Formula, System, Method, Remark, Integrated spin magnetization in the atom's Voronoi volume [electrons]
elemental silicon, "chromium–germanium complex (Cr_i–Ge_Si), charge +1, spin 5/2, about C2v symmetry, nucleus: Si with 4 Si at 2.33 to 2.35 Å, 4.82 Å from the atom with the most spin, mean of 2 alike", PBEsol on HSE06 geometries, -, 0.024
β-carborundum, "hydrogen–vacancy complex (H_i–V_C), 3C polytype, charge 0, spin 1/2, about C2v symmetry, nucleus: Si with 4 C at 1.89 Å, 3.01 Å from the atom with the most spin, mean of 2 alike", PBEsol on HSE06 geometries, another electronic state than HSE06's, 0.009